According to r²SCAN, HfZr3O (R3) has a net magnetic moment μ of 0.00 μ_B/atom.
According to GGA-PBEsol, IrB2 (Pmmn) has a net magnetic moment μ of 0.00 μ_B/atom.
At the r²SCAN level, Lu2Be2GeO7 (P-42_1m) shows a net magnetic moment μ of 0.00 μ_B/atom.
According to r2SCAN+rVV10, Sb2TeI (R-3m) has a net magnetic moment μ of 0.00 μ_B/atom.
According to r2SCAN+rVV10, ThCuPO (P4/nmm) has a net magnetic moment μ of 0.00 μ_B/atom.
At the r²SCAN level, DyNi4As2 (P42/mnm) (remark: 4f moments left out) shows a net magnetic moment μ of 0.00 μ_B/atom.
At the optB86b-vdW level, Ba2Ni2Ga (R-3m) shows a net magnetic moment μ of 0.00 μ_B/atom.
At the HSEsol level, TlBiS2 (thallium bismuth sulfide) (R-3m) shows a net magnetic moment μ of 0.00 μ_B/atom.
At the r²SCAN level, Cd2ZnSe2S (Cmc2_1) shows a net magnetic moment μ of 0.00 μ_B/atom.
At the r²SCAN level, Sr24Nb15SbO64 (R3m) shows a net magnetic moment μ of 0.00 μ_B/atom.
At the r2SCAN+rVV10 level, Cd3Al2Ge3O12 garnet shows a net magnetic moment μ of 0.00 μ_B/atom.
According to r²SCAN, ZrPtZn5 (P4/mmm) has a net magnetic moment μ of 0.00 μ_B/atom.
According to r²SCAN, Bi7Ta3O18 (C2/m) has a net magnetic moment μ of 0.00 μ_B/atom.
At the HSE level, Ca3WO6 (P21/c) shows a net magnetic moment μ of 0.00 μ_B/atom.
According to GGA-PBEsol, TaSn2 (Fddd) has a net magnetic moment μ of 0.00 μ_B/atom.
At the r²SCAN level, ScNi2Sb2 (P4/nmm) shows a net magnetic moment μ of 0.00 μ_B/atom.
At the r2SCAN+rVV10 level, Hg2ZnSe2S (Cmc2_1) shows a net magnetic moment μ of 0.00 μ_B/atom.
According to GGA-PBEsol, antiperovskite Sc3InN has a net magnetic moment μ of 0.00 μ_B/atom.
At the r²SCAN level, NaYTe4 (P4/nbm) shows a net magnetic moment μ of 0.00 μ_B/atom.
According to r²SCAN, KCuTe2 (P4/nmm) has a net magnetic moment μ of 0.00 μ_B/atom.
According to r²SCAN, Ca3Al3N5 (P-1) has a net magnetic moment μ of 0.00 μ_B/atom.
According to r²SCAN, ThHg3 (P6_3/mmc) has a net magnetic moment μ of 0.00 μ_B/atom.
At the r2SCAN+U level, Ca3NiV12O32 (C2/m) (remark: the magnetic order is undecided) shows a net magnetic moment μ of 0.04 μ_B/atom.
At the r²SCAN level, TaRh7 (Fm-3m) shows a net magnetic moment μ of 0.00 μ_B/atom.
At the r2SCAN+U level, Ca7Ni12ReO32 (Cm) (remark: the magnetic order is undecided) shows a net magnetic moment μ of 0.10 μ_B/atom.
At the r2SCAN+rVV10 level, Bi3S4 (R-3m) shows a net magnetic moment μ of 0.00 μ_B/atom.
At the r2SCAN+rVV10 level, Ba8Bi4O3 (I4/mmm) shows a net magnetic moment μ of 0.00 μ_B/atom.
At the r2SCAN+rVV10 level, Y5PS4 (I4/m) shows a net magnetic moment μ of 0.00 μ_B/atom.
According to r2SCAN+rVV10, KLa2Te3 (P-3m1) has a net magnetic moment μ of 0.00 μ_B/atom.
According to r²SCAN, Au2TiAl (Fm-3m) has a net magnetic moment μ of 0.00 μ_B/atom.
At the r2SCANh level, AgHg3Cd8Se12 (P1) shows a net magnetic moment μ of 0.00 μ_B/atom.
At the r²SCAN level, AgCuCdSiS4 (Pc) shows a net magnetic moment μ of 0.00 μ_B/atom.